DFT results

We ran DFT (LDA) on the (116) surface of Ni3Pt4Ga (space group I4/mmm) and found that its vacuum work function is 5.4 eV.
We ran r²SCAN+rVV10 on the (312) InTh<sub>2</sub> surface (space group I4/mcm) and found that its vacuum work function is 3.5 eV.
When the (151) surface of Lu2NiIn2Sn4 (space group Cmmm) (no spin) is calculated with DFT (r2SCAN), the vacuum work function is 4.0 eV.
When the (100) CdNa surface (space group Fd-3m) is calculated with DFT (r2SCAN), the vacuum work function is 2.8 eV.